Computed values

When a Zn atom (bonded to 4 O; 3.25 Å from the defect) at interstitial H (charge +1; as a hydroxyl; nearest metals Zn at 2.5 Å, Zn at 2.5 Å, Zn at 2.6 Å, Zn at 2.7 Å and Ga at 3.2 Å) in amorphous In-Ga-Zn-O (In:Ga:Zn = 1:1:4) is calculated with r²SCAN (remark: not checked against measurements; a learned potential made the glass; without the cell's charged background, about 0.2 eV higher per unit of positive charge; with the core hole its sign may differ), the initial-state Zn 1s binding-energy shift (relative to its element's mean in the defect-free film) is -0.08 eV and the initial-state Zn 1s binding-energy shift (relative to the same atom without the defect) is 0.10 eV.